DFT results

| compound | case | theory | remark | O 1s binding energy (referenced to the vacuum level of the adsorbate-free surface, calibrated to one measured line) [eV] | O 1s CLS relative to the substrate component [eV] |
|---|---|---|---|---|---|
| SiO2 (amorphous, dried, strained and exposed Si, free OH: 1.4/nm²) | surface O atom (bonded to Si, and to Si of the adsorbate; 0.1 Å below the adsorbate-free surface's top heavy atom) beside the adsorbed product of the step O-H* + SiMe3(NMe2) → O-SiMe3* + HNMe2, at a coverage of 0.69/nm² | HSE06 ΔSCF on r2SCAN+rVV10 geometries | its lab check passed, but had no case like this; one small patch, and a learned potential made the glass; the surface is metastable, as it has a lower form; the product may have lower forms | 537.33 | -0.83 |